Compound; Case; Functional; Remark; Result
amorphous Ga-Zn oxide (Ga:Zn = 1:1); "O atom (neighbours Ga at 1.89 Å (which has 5 O), Ga at 1.91 Å (5 O), Zn at 2.09 Å (4 O), Zn at 2.32 Å (5 O); 3.71 Å from the defect) at an O vacancy (charge +2; the missing O was bonded to 1 Ga and 3 Zn; nearest metals Ga at 2.1 Å, Zn at 2.7 Å, Zn at 2.8 Å, Zn at 2.9 Å and Ga at 3.2 Å)"; LAK on r2SCAN geometries; "such values missed their lab check; a learned potential made the glass; includes a lasting rearrangement of the glass; the sign means little, as η is near 1"; "quadrupole coupling C_Q of ¹⁷O 4.77 MHz; field-gradient asymmetry η 0.87"
non-crystalline In–Ga–Zn oxide with [In]:[Ga]:[Zn] = 1:4:1; O atom (bonded to 2 In and 2 Ga at 1.85 to 2.20 Å), defect-free, quenched sample 6; LAK on r2SCAN geometries; "such values missed their lab check; a learned potential made the glass"; quadrupole coupling C_Q of ¹⁷O 3.56 MHz
a-GaZnO (Ga:Zn = 2:1); O atom (bonded to 3 Ga at 1.94 to 1.99 Å), defect-free, quenched sample 3; r2SCAN with semicore states; "such values missed their lab check; a learned potential made the glass"; quadrupole coupling C_Q of ¹⁷O 3.37 MHz
am-Ga₂O₃; "O atom (bonded to 3 Ga; 2.80 Å from the defect) at interstitial H (charge +1; as a hydroxyl; nearest metals Ga at 2.5 Å, Ga at 2.5 Å, Ga at 2.8 Å, Ga at 2.9 Å and Ga at 3.2 Å)"; LAK on r2SCAN geometries; "such values missed their lab check; a learned potential made the glass; includes a lasting rearrangement of the glass"; quadrupole coupling C_Q of ¹⁷O -3.74 MHz
non-crystalline In–Ga–Zn oxide with [In]:[Ga]:[Zn] = 2:1:3; O atom (bonded to 2 In, 1 Ga and 1 Zn at 1.98 to 2.22 Å), defect-free, quenched sample 3; r2SCAN with semicore states; "such values missed their lab check; a learned potential made the glass"; quadrupole coupling C_Q of ¹⁷O 3.93 MHz
non-crystalline In–Ga–Zn oxide with [In]:[Ga]:[Zn] = 2:1:2; O atom (bonded to 2 In and 2 Zn at 2.05 to 2.16 Å), defect-free, quenched sample 7; LAK on r2SCAN geometries; "such values missed their lab check; a learned potential made the glass; the sign means little, as η is near 1"; quadrupole coupling C_Q of ¹⁷O -2.24 MHz
a-InZnO (In:Zn = 5:1); "O atom (bonded to 4 In; 3.02 Å from the defect) at an O vacancy holding one H (charge +1; as H on metal; the missing O was bonded to 4 In; nearest metals In at 2.1 Å, In at 2.2 Å, In at 2.2 Å, In at 2.4 Å and In at 3.8 Å)"; DFT-r2SCAN; "such values missed their lab check; a learned potential made the glass; includes a lasting rearrangement of the glass"; "quadrupole coupling C_Q of ¹⁷O 2.17 MHz; field-gradient asymmetry η 0.46"
a-InGaO (In:Ga = 2:1); "O atom (bonded to 2 In and 1 Ga; 3.18 Å from the defect) at interstitial H (charge -1; as H on metal; nearest metals In at 1.8 Å, In at 2.3 Å, Ga at 2.5 Å, In at 3.2 Å and Ga at 3.5 Å)"; HSE06 on r2SCAN geometries; "such values missed their lab check; a learned potential made the glass; usually not the lowest form at this charge"; quadrupole coupling C_Q of ¹⁷O 4.72 MHz
a-InZnO (In:Zn = 1:3); "O atom (bonded to 2 In and 2 Zn; 2.19 Å from the defect) at an O vacancy (charge +2; the missing O was bonded to 1 In and 2 Zn; nearest metals Zn at 2.2 Å, In at 2.2 Å, Zn at 2.2 Å, Zn at 2.5 Å and Zn at 2.8 Å)"; HSE06 on r2SCAN geometries; "such values missed their lab check; a learned potential made the glass"; quadrupole coupling C_Q of ¹⁷O 2.31 MHz
underdense amorphous InGaZnO₄ of density 5.53 g/cm³; "O atom (bonded to 4 In; 3.40 Å from the defect) at interstitial H (charge +1; as a hydroxyl; nearest metals In at 2.5 Å, In at 2.6 Å, Ga at 2.9 Å, In at 3.2 Å and In at 3.5 Å)"; DFT-r2SCAN; "such values missed their lab check; a learned potential made the glass"; "quadrupole coupling C_Q of ¹⁷O 3.46 MHz; field-gradient asymmetry η 0.83"
a-GaZnO (Ga:Zn = 1:2); "O atom (neighbours Zn at 1.86 Å (which has 2 O), Zn at 1.90 Å (4 O), Zn at 2.05 Å (4 O), Zn at 2.10 Å (4 O); 2.67 Å from the defect) at an O vacancy (charge 0; the missing O was bonded to 1 Ga and 3 Zn; nearest metals Zn at 1.4 Å, Ga at 1.7 Å, Zn at 2.5 Å, Zn at 2.7 Å and Zn at 2.8 Å)"; LAK on r2SCAN geometries; "such values missed their lab check; a learned potential made the glass"; "quadrupole coupling C_Q of ¹⁷O -2.48 MHz; field-gradient asymmetry η 0.58"
amorphous In-Ga-Zn oxide (In:Ga:Zn = 3:1:1); "O atom (bonded to 2 In and 2 Zn; 3.16 Å from the defect) at interstitial H (charge -1; as H on metal; nearest metals Zn at 1.6 Å, In at 2.3 Å, In at 2.6 Å, Zn at 3.7 Å and Ga at 3.7 Å)"; HSE06 on r2SCAN geometries; "such values missed their lab check; a learned potential made the glass; usually not the lowest form at this charge; includes a lasting rearrangement of the glass"; quadrupole coupling C_Q of ¹⁷O 2.60 MHz
non-crystalline In–Ga–Zn oxide with [In]:[Ga]:[Zn] = 3:2:1; "O atom (bonded to 3 In and 1 Zn; 3.99 Å from the defect) at an O vacancy (charge 0; the missing O was bonded to 4 In; nearest metals In at 1.7 Å, In at 2.1 Å, In at 2.1 Å, In at 2.3 Å and Ga at 3.3 Å)"; LAK on r2SCAN geometries; "such values missed their lab check; a learned potential made the glass"; quadrupole coupling C_Q of ¹⁷O 2.50 MHz
amorphous In-Ga oxide (In:Ga = 1:5); O atom (bonded to 1 In and 2 Ga at 1.88 to 2.01 Å), defect-free, quenched sample 7; r2SCAN with semicore states; "such values missed their lab check; a learned potential made the glass"; quadrupole coupling C_Q of ¹⁷O 5.08 MHz
a-InZnO (In:Zn = 2:1); "O atom (bonded to 4 In; 2.70 Å from the defect) at an O vacancy holding one H (charge +1; as H on metal; the missing O was bonded to 3 In; nearest metals In at 2.0 Å, In at 2.3 Å, In at 3.4 Å, In at 3.6 Å and In at 3.8 Å)"; LAK on r2SCAN geometries; "such values missed their lab check; a learned potential made the glass"; quadrupole coupling C_Q of ¹⁷O 1.10 MHz
amorphous In-Ga-Zn oxide (In:Ga:Zn = 5:1:6); O atom (bonded to 1 In and 3 Zn at 1.89 to 2.07 Å), defect-free, quenched sample 7; LAK on r2SCAN geometries; "such values missed their lab check; a learned potential made the glass"; quadrupole coupling C_Q of ¹⁷O -1.44 MHz
a-GaZnO (Ga:Zn = 5:1); "O atom (bonded to 3 Ga; 2.46 Å from the defect) at an O vacancy (charge 0; the missing O was bonded to 3 Ga; nearest metals Ga at 1.5 Å, Ga at 1.7 Å, Ga at 2.9 Å, Ga at 3.0 Å and Zn at 3.5 Å)"; LAK on r2SCAN geometries; "such values missed their lab check; a learned potential made the glass"; quadrupole coupling C_Q of ¹⁷O 5.41 MHz
a-InGaO (In:Ga = 1:1); "O atom (bonded to 3 In and 1 Ga; to 3 In without the defect; 3.03 Å from the defect) at an O vacancy holding one H (charge +1; as H on metal; the missing O was bonded to 3 In and 1 Ga; nearest metals In at 2.5 Å, In at 2.5 Å, In at 2.7 Å, Ga at 2.7 Å and In at 3.0 Å)"; LAK on r2SCAN geometries; "such values missed their lab check; a learned potential made the glass; includes a lasting rearrangement of the glass"; quadrupole coupling C_Q of ¹⁷O 2.99 MHz
a-InZnO (In:Zn = 1:1); O atom (bonded to 2 In and 2 Zn at 1.97 to 2.36 Å), defect-free, quenched sample 6; r2SCAN with semicore states; "such values missed their lab check; a learned potential made the glass"; quadrupole coupling C_Q of ¹⁷O 2.78 MHz
non-crystalline In–Ga–Zn oxide with [In]:[Ga]:[Zn] = 1:3:6; "O atom (bonded to 3 Zn; 2.77 Å from the defect) at an O vacancy holding one H (charge -1; as H on metal; the missing O was bonded to 4 Zn; nearest metals Zn at 1.6 Å, Zn at 1.8 Å, Zn at 1.8 Å, Zn at 2.3 Å and Zn at 3.1 Å)"; HSE06 on r2SCAN geometries; "such values missed their lab check; a learned potential made the glass; metals trap two of the electrons, and in HSE06 such forms are almost never as stable as charge +1"; quadrupole coupling C_Q of ¹⁷O 3.00 MHz
am-In₂O₃; "O atom (bonded to 3 In; to 4 In without the defect; 3.25 Å from the defect) at interstitial H (charge +1; as a hydroxyl; nearest metals In at 2.5 Å, In at 2.6 Å, In at 2.7 Å, In at 2.8 Å and In at 3.0 Å)"; LAK on r2SCAN geometries; "such values missed their lab check; a learned potential made the glass"; quadrupole coupling C_Q of ¹⁷O 2.53 MHz
non-crystalline In–Ga–Zn oxide with [In]:[Ga]:[Zn] = 1:3:2; "O atom (bonded to 1 In and 2 Ga; 2.89 Å from the defect) at an O vacancy with one H 3.8 Å away (charge -1; as H on metal; the missing O was bonded to 3 Ga; the metals nearest to the vacant site are Ga at 1.4 Å, In at 2.1 Å, Zn at 2.4 Å, Ga at 3.3 Å and Ga at 3.4 Å)"; LAK on r2SCAN geometries; "such values missed their lab check; a learned potential made the glass; metals trap two of the electrons, and in HSE06 such forms are almost never as stable as charge +1"; quadrupole coupling C_Q of ¹⁷O -5.17 MHz
non-crystalline In–Ga–Zn oxide with [In]:[Ga]:[Zn] = 1:1:2; "O atom (bonded to 2 Ga and 1 Zn; 3.08 Å from the defect) at interstitial H (charge -1; as H on metal; nearest metals Zn at 1.7 Å, Ga at 1.7 Å, Zn at 2.6 Å, Ga at 3.2 Å and In at 3.3 Å)"; DFT-r2SCAN; "such values missed their lab check; a learned potential made the glass; usually not the lowest form at this charge; includes a lasting rearrangement of the glass"; "quadrupole coupling C_Q of ¹⁷O 5.54 MHz; field-gradient asymmetry η 0.60"
a-InZnO (In:Zn = 1:5); "O atom (bonded to 4 Zn; 2.20 Å from the defect) at interstitial H (charge -1; as a hydroxyl; nearest metals Zn at 2.2 Å, Zn at 2.3 Å, Zn at 2.4 Å, Zn at 2.4 Å and Zn at 2.5 Å)"; LAK on r2SCAN geometries; "such values missed their lab check; a learned potential made the glass; metals trap two of the electrons, and in HSE06 such forms are almost never as stable as charge +1; includes a lasting rearrangement of the glass"; quadrupole coupling C_Q of ¹⁷O -2.65 MHz
a-InGaO (In:Ga = 1:2); "O atom (bonded to 2 Ga; 3.53 Å from the defect) at an O vacancy holding one H (charge +1; as H on metal; the missing O was bonded to 2 In and 1 Ga; nearest metals Ga at 1.7 Å, In at 2.1 Å, In at 2.3 Å, Ga at 3.4 Å and Ga at 3.5 Å)"; HSE06 on r2SCAN geometries; "such values missed their lab check; a learned potential made the glass; the sign means little, as η is near 1"; quadrupole coupling C_Q of ¹⁷O -5.24 MHz
non-crystalline In–Ga–Zn oxide with [In]:[Ga]:[Zn] = 4:1:1; "O atom (bonded to 2 In and 1 Ga; 2.85 Å from the defect) at an O vacancy holding two H (charge +2; as one H on metal and a hydroxyl; the missing O was bonded to 3 In and 1 Zn; nearest metals In at 2.1 Å, In at 2.3 Å, Zn at 2.3 Å, In at 2.6 Å and Ga at 3.3 Å)"; LAK on r2SCAN geometries; "such values missed their lab check; a learned potential made the glass"; quadrupole coupling C_Q of ¹⁷O 2.78 MHz
non-crystalline In–Ga–Zn oxide with [In]:[Ga]:[Zn] = 10:1:1; "O atom (bonded to 3 In and 1 Ga; 3.11 Å from the defect) at interstitial H (charge -1; as a hydroxyl; nearest metals In at 2.5 Å, In at 2.7 Å, In at 2.8 Å, Ga at 2.8 Å and Ga at 2.9 Å)"; HSE06 on r2SCAN geometries; "such values missed their lab check; a learned potential made the glass; it may ionize in a larger cell; metals trap two of the electrons, and in HSE06 such forms are almost never as stable as charge +1"; quadrupole coupling C_Q of ¹⁷O -2.07 MHz